Within DFT (r2SCAN), La3Ni4As4 (Immm) is found to have a mean interband ε2 from 800 to 2500 nm of 28. BaZnIn₂Sn (I4mm, tetragonal) was studied in DFT (r2SCAN), where its mean interband ε2 from 800 to 2500 nm equals 30. Within DFT (r2SCAN), Pt₆SnBi (P4/mmm, tetragonal) is found to have a mean interband ε2 from 800 to 2500 nm of 23. Pd₁₂Ga₃Sn (P4/mmm, tetragonal) was studied in DFT (r2SCAN), where its mean interband ε2 from 800 to 2500 nm equals 28. Within DFT (r2SCAN), ScTi₂ZnN (P4/mmm, tetragonal) is found to have a mean interband ε2 from 800 to 2500 nm of 20. Within DFT (r2SCAN), ScHf₃Ti₂ (P6̄2m, hexagonal) is found to have a mean interband ε2 from 800 to 2500 nm of 40. La2PdPtSn4 (Amm2) was studied in DFT (r2SCAN), where its mean interband ε2 from 800 to 2500 nm equals 26. Sc₃Zn₅ (I4/mmm, tetragonal) was studied in DFT (r2SCAN), where its mean interband ε2 from 800 to 2500 nm equals 39.